Calculations on the reaction N(g) → N(surface) on initially bare Mo(211), after adsorbing 4.1 N per nm² (0.97 nm² cell) with rev-vdW-DF2//r2SCAN+rVV10 (remark: r2SCAN+rVV10 missed its lab check; a rebuilt layer, which a real surface needn't reach; r2SCAN+rVV10's magnetism here may be an artefact) yield a mean reaction energy between zero coverage and this coverage of -6.74 eV.
Calculations on an ordered monolayer of the phosphonic acid C18H39O3P (R-PO(OH)2 → RPO3* + H2, R = octadecyl) on bare Al(111) (4.15 molecules per nm², 2 per cell) with rev-vdW-DF2 (remark: this kind of calculation missed its lab check) yield a ML thickness (top atom of uncoated substrate to top atom of film, leaving out H) of 19.6 Å.
With r2SCAN, we obtain for Cr interstitial migration in titanium aluminum nitride Ti2AlN (P6_3/mmc) a QB(Cr, TS) from Bader charge analysis of -1.84 e, a μ(Cr) at the transition state of 3.06 μ_B, a saddle-point relaxation volume of 13.8 Å^3, a shortest Cr–Al separation in the transition-state geometry of 2.28 Å and a shortest Cr–Ti separation in the transition-state geometry of 2.71 Å.
Calculations on the etch step (*Ge)GeCl3 → *GeCl + GeCl2(g) (GeCl2 leaving; once the site has reacted with 2 HCl) on Si0.5Ge0.5(100)-(2×1), with one Cl on each dimer atom (at the Ge that starts bonded to Cl at 2.15, Cl at 2.15, Cl at 2.16 and Ge at 2.49 Å, whose 2.15 Å bond breaks, whose 2.49 Å bond breaks, 1.22 nm² cell) with RPBE//r2SCAN+rVV10 (remark: r2SCAN+rVV10 missed its lab check on barriers; includes the strain of a crowded layer; one random arrangement of the alloy) yield an energy barrier of 0.70 eV.
With HSE06, we obtain for Si-site Be adjacent to C-site P (Be_{Si}–P_{C}) in 4H-silicon carbide (P6_3mc) (most stable geometry for each charge state) (remark: not checked against measurements) a formation energy change ΔE_form of the defect in charge state 0 for a -1.5% hydrostatic change in cell volume of 169 meV, a formation energy change ΔE_form of the defect in charge state 0 for a +1.5% hydrostatic change in cell volume of -169 meV, an E_form(ε_biax = -2%) − E_form(ε_biax = 0), (001) plane, q = 0 of 305 meV, a ΔE_form (-1% strain, uniaxial stress ∥ [100], q = 0, most stable orientation) of 6 meV and a ΔE_form (+1% strain, uniaxial stress ∥ [100], q = 0, most stable orientation) of -120 meV.
With PBEsol ΔSCF on r2SCAN+rVV10 geometries, we obtain for a C atom (bonded to 3 H and N; one of 6 alike) of intact adsorbed HfCp(NMe2)3 on amorphous SiO2 with 4.1 F atoms/nm² (surface concentration Γ = 0.69 nm⁻²) (remark: not checked against measurements; one small patch, and a learned potential made the glass; the surface is metastable, as it has a lower form) a XPS C 1s chemical shift referenced to C bonded to 3 H and one N in gaseous tris(dimethylamido)cyclopentadienylhafnium of 0.56 eV.
With RPBE//rev-vdW-DF2, we obtain for SiH2CH3 adsorbed at Ni/Si-terminated NiSi(111) with 1.3 nm⁻² of pre-adsorbed iPr-amd (1.54 nm² cell, iPr-amd: N,N'-diisopropylacetamidinate) (remark: the same calculation in rev-vdW-DF2 missed its lab check on clean surfaces) a formation energy w.r.t. CH4(g) + SiH4(g) + H2(g) of 0.42 eV.
Calculations on gaseous Si5H12 (name: neopentasilane) with binary-encounter-Bethe (BEB) theory on G0W0 levels//ωB97X-D3(BJ) (remark: not checked against measurements) yield a total cross section for ionization by electron impact at 100 eV of 20.6 Å², a total cross section for ionization by electron impact at 200 eV of 14.9 Å², a total cross section for ionization by electron impact at 500 eV of 8.15 Å² and a total cross section for ionization by electron impact at 1000 eV of 4.79 Å².
With r2SCAN, we obtain for a free-standing (112) nanofilm (thickness 1.81 nm) of niobium arsenide (NbAs) (I4_1md) (asymmetric slab of 16 atomic layers, Nb-terminated top surface, T = 300 K, transport along [11-1]) (remark: not checked against measurements; magnetic here, unlike the bulk, perhaps spuriously; functionals differ widely on its moments; another spin state competes; the density wasn't fully converged) a ballistic conductance normalised to width of 3.35 G₀/nm, a ballistic conductance normalised to cross-sectional area of 0.143 ×10¹⁵ S/m², a ratio of ballistic conductance per cross-sectional area to that of the bulk of 4.82, a fraction of bulk conductivity at the same constant scattering time of 2.80 and a relative contribution of the majority spin channel to the total ballistic conductance of 58 %.
With PBE0-D3(BJ)//ωB97X-D3(BJ), we obtain for the gas-phase dissociative ionization e⁻ + MgCp(SiMe3) → Mg(SiMe3)⁺ + Cp + 2 e⁻ (remark: not checked against measurements) a thermodynamic threshold (T = 0 K) of 9.29 eV.
Calculations on the gas-phase ion-pair formation e⁻ + TiF2(NMe2) → TiF2⁻ + NMe2⁺ (rearranged) + e⁻ with PBE0-D3(BJ)//ωB97X-D3(BJ) (remark: not checked against measurements) yield a thermodynamic threshold (T = 0 K) of 8.62 eV.
Calculations on In at the Σ13 (431)[-111] symmetric tilt grain boundary in fcc Cu (substituting for Cu 1.6 Å from the boundary plane, one solute atom per 0.98 nm²) with r2SCAN (remark: this method missed its lab check) yield a segregation energy relative to a substitutional site in bulk Cu (negative = favorable segregation) of -0.70 eV.
Calculations on splitting of chemisorbed CH3NH into adsorbed CH3N and a hydrogen adatom on Al-terminated NiAl(100) with harmonic transition-state theory on r2SCAN+rVV10//rev-vdW-DF2 (remark: the same calculation in rev-vdW-DF2 missed its lab check on barriers) yield a log10(kf/s⁻¹) at 200 °C of 1.7, a log10(kf/s⁻¹) at 300 °C of 3.8, a log10(kf/s⁻¹) at 400 °C of 5.3 and a log10 of the backward rate constant in site⁻¹ s⁻¹ at 300 °C and unit coverages of 5.6.
Calculations on a near-interface P vacancy, Al2O3 on In-terminated (001) InP (7.9 Å into the InP from interface 2, the lower cation-terminated (001) face of InP against Al2O3, at a site bonded to 4 In, Fermi level at the VBM of InP, against black P) with HSE06 (remark: one site in one model; not checked against measurements) yield a defect formation energy E_f for q = +3 of 1.27 eV, a defect formation energy E_f for q = +2 of 1.76 eV, a defect formation energy E_f for q = +1 of 1.92 eV, a defect formation energy E_f for q = 0 of 3.06 eV and a defect formation energy E_f for q = -1 of 3.98 eV.
Calculations on an isolated pair of neutral Fe and W atoms (lowest electronic state found, head-on collision, by centre-of-mass energy) with scalar-relativistic CCSD(T) (remark: not checked against measurements; lacks spin-orbit coupling, which matters here; a point of its curve is missing) yield a classical turning point at 1 eV of 1.644 Å.
With r2SCAN on r2SCAN+rVV10 geometries, we obtain for an O atom (bonded to H and C, and to Ti of the surface) of intact adsorbed EtOH on bare anatase TiO2(101) (coverage 0.86 per nm²) a Q_Bader of O (ground state) of -1.21 e, a Bader atomic charge q(O) in the core-hole final state, hole charge counted of -0.75 e and a Bader electrons gained by the adsorbate upon core-hole creation (overestimates the charge transfer) of 0.15.
With r2SCAN on r2SCAN+rVV10 geometries, we obtain for the reaction S-S + H2O → S-OH + H-S of one molecule with one S-S bond in non-crystalline GeS2 (chosen typical bond 2.02 Å, attacked S 1×S + 1×Ge, leaving S 1×S + 1×Ge at 105° to the bond) (remark: not checked against measurements; a learned potential made the glass) an energy of the unreacted molecule adjacent to the bond vs. the isolated molecule and guest-free glass of -0.18 eV.
With r2SCAN, we obtain for an O atom (bonded to 1 In, 1 Ga and 1 Zn; 3.10 Å from the defect) at an O vacancy (charge +2; the missing O was bonded to 1 In, 1 Ga and 1 Zn; nearest metals In at 2.1 Å, Zn at 2.3 Å, Ga at 2.6 Å, Ga at 3.7 Å and Ga at 3.9 Å) in amorphous 1:2:1 indium-gallium-zinc oxide (remark: such values missed their lab check; a learned potential made the glass) a ¹⁷O quadrupolar coupling constant C_Q of 5.06 MHz and a η (EFG) of 0.76.
With PBEsol, we obtain for Mo randomly substituted for Ti in titanium nitride (TiN) (Fm-3m) (2.9 defects per 100 lattice sites, i.e. 6% of the Ti sublattice) a D_calc of 5.73 g/cm³ and a ΔV/V0 vs. the defect-free crystal with equal site count (uncertainty ≥ 0.5 percentage points) of 0.3 %.
With B3LYP-D4/C-PCM, we obtain for the first intermediate in the aqueous cleavage of the Si-O bond of SiF3-OHf(OH)3 (a cluster model of a silicate of Hf) by acid hydrolysis with H3O⁺ (3 further explicit waters, etchant at 1 mol/L, associative path; at this point: adduct) a Si-O bond distance (bond to the leaving group) of 1.641 Å.
With harmonic transition-state theory on RPBE//rev-vdW-DF2, we obtain for the elementary step Rh(CH2CHCH2)(CO)2* → Rh(CO)2* + CH2CHCH2* on Rh(211) at an H precoverage of 11.2 nm⁻² (surface cell area 1.07 nm²) (remark: may be too fast, as any rise to the separated fragments isn't counted) a log10(kf/s⁻¹) at 200 °C of 10.9, a log10(kf/s⁻¹) at 300 °C of 11.4, a log10(kf/s⁻¹) at 400 °C of 11.7 and a log10 of the reactive sticking coefficient at 300 °C, neglecting site blocking by the layer of 0.0.
With r2SCAN, we obtain for an O atom (bonded to 1 In and 3 Zn; 3.80 Å from the defect) at interstitial H (charge +1; as a hydroxyl; nearest metals Zn at 2.4 Å, Zn at 2.5 Å, Zn at 2.6 Å, In at 2.7 Å and Zn at 3.0 Å) in amorphous In-Zn oxide (In:Zn = 1:2) (remark: such values missed their lab check; a learned potential made the glass) a ¹⁷O quadrupolar coupling constant C_Q of 2.35 MHz and a η (EFG) of 0.59.
With r2SCAN, we obtain for V_O with added H near the a-ZrO2/a-Al2O3 interface (0.1 Å deep in a-Al2O3, measured from interface 1) (remark: one site in one model; includes a wider rearrangement of the stack; a lower structure may be missing; the passivant doesn't stay bonded at the defect; its depth differs with its charge; not checked against measurements) a detachment energy of hydrogen as a free atom when the Fermi level lies at the valence band edge of amorphous ZrO2 of 4.87 eV and an Eb(H) at EF = midgap of a-ZrO2 (vs. free H atom, Eb > 0 means bound) of 2.88 eV.
With HISS, we obtain for a normal Si–Si bond carrying 2 additional Cl atoms close to the interface of Si(001) with nitrided SiO2 (depth in Si = 1.2 Å, relative to interface 1) (remark: one site in one model; shallow levels aren't counted; the passivant doesn't stay bonded at the defect; includes a wider rearrangement of the stack; the defect moves or rebonds away from this site) a stable charge state at the Si VBM of 2 e and a stable charge q with the Fermi energy at the bottom of the Si conduction band of -2 e.
With PBEsol on r2SCAN geometries, we obtain for Pt interstitial migration in dinickel silicide (Ni2Si) (Pnma) (c > a > b) (remark: not checked against measurements; the whole cell distorts, so it may depend on the cell's size) a diffusion barrier along [010] of 1.41 eV, an activation energy for migration within the (100) plane of 1.41 eV, a migration energy for three-dimensional diffusion of 1.58 eV and a solution energy at the highest saddle point, relative to bulk Pt of 4.61 eV.
With r2SCAN+rVV10, we obtain for the reaction Si-H + H2S → Si-SH + H2 of one molecule with one Si-H bond in a-SiC:H with 42 at.% H (modeled as Si40C44H60) (at one 1.5 Å bond picked for a low transition state, with the attacked Si bonded to 1 H and 3 C, and the leaving H to 1 Si, before the molecule comes) (remark: the glass is a bond-switching model) a Bader effective charge of the Si being attacked of 2.70 e and a Bader charge q(H) of the leaving atom of -0.67 e.
Calculations on (001) cleavage through a layer of substitutional O on Si sites in molybdenum disilicide (MoSi2) (I4/mmm) (C11b, O areal density 2.44 atoms/nm², i.e. 1 per 4 primitive cells of the cleavage plane, no net charge, cleavage between layers separated by 1.33 Å, symmetric Si termination) with r2SCAN yield a cohesive stress at a rigid separation of 0.25 Å of 23.3 GPa, a cohesive stress at a rigid separation of 0.45 Å of 29.2 GPa, a cohesive stress at a rigid separation of 0.56 Å of 29.9 GPa, a cohesive stress at a rigid separation of 0.65 Å of 29.6 GPa, a cohesive stress at a rigid separation of 0.9 Å of 26.2 GPa and a cohesive stress at a rigid separation of 1.4 Å of 15.4 GPa.
With RPBE-D3(0) on r2SCAN+rVV10 geometries, we obtain for one Ne atom on unsupported defective graphene (single C vacancy) (remark: r2SCAN+rVV10 missed its lab check on the few such cases measured; a lower path may be missing; partly strain, at r2SCAN+rVV10's lattice constant) a ΔE (free gas → permeation TS) of 6.80 eV and an energy barrier Eb for crossing the membrane from the physisorption well of 6.83 eV.
Calculations on the recoil ejection of O from the surface of O-modified Ru(10-10) (13.1 O nm⁻² added to the bare surface) (outermost O atom with 2 O-Ru bonds to the surface, recoil along the outward surface normal, 0.92 nm² cell, 0 K) with r2SCAN molecular dynamics (remark: this method missed its lab check on differences between elements' cohesive energies) yield a threshold energy for recoil ejection of 4.92 eV and a ratio of threshold recoil energy to frozen-atom removal energy of 1.03.
With HSE06 on r2SCAN geometries, we obtain for an O atom (bonded to 1 In and 2 Ga; 3.02 Å from the defect) at an O vacancy (charge 0; the missing O was bonded to 1 In and 2 Ga; nearest metals In at 1.7 Å, Ga at 1.8 Å, Ga at 2.6 Å, Ga at 3.1 Å and In at 3.8 Å) in amorphous In-Ga-Zn oxide (In:Ga:Zn = 3:2:1) (remark: such values missed their lab check; a learned potential made the glass) a ¹⁷O quadrupolar coupling constant C_Q of 5.93 MHz.
Calculations on the removal of one surface atom as H2O(g) on initially bare Cu2O(111), after adsorbing 2.4 HBr per nm² (1.24 nm² cell) with r2SCAN+rVV10 (remark: not checked against measurements; a rebuilt layer, which a real surface needn't reach; an upper bound) yield a ΔE_rem (minimum over sites found, any ligands supplied by the surface) of 1.17 eV.
Calculations on the reaction O-H* + HfCl4 → O-HfCl3* + HCl (first ligand exchange) on hydroxylated monoclinic HfO2(-111), with 2.3 terminal OH, 2.3 bridging OH and 2.3 H2O per nm² (1.31 nm² cell) with r2SCAN+rVV10 (remark: this method missed its lab check on barriers; a higher saddle may lie on the way; other bonds change too; the products lie above the transition state; the saddle covers only part of the step; the saddle may be that of another motion) yield a ΔE‡ relative to the adsorbed reactants of 0.74 eV and an E(TS) − E(separated reactants) of -2.15 eV.